Computed values

[GGA-PBEsol] BaSrCa2Bi2O in I4mm: theoretical minimum vertical band gap = 0.498 eV